Q: What does PBEsol on HSE06 geometries give for a vanadium substitutional on Si next to a Cl substitutional on C in 4H-SiC (4H polytype, charge +1, spin 3/2, on the quasi-cubic site of C and the quasi-cubic site of Si, about Cs symmetry, nucleus: Si with 4 C at 1.85 to 1.93 Å, 2.69 Å from the atom with the most spin)?
A: The ∫(ρ↑ − ρ↓) dV over the atom's Voronoi cell is 0.026 electrons.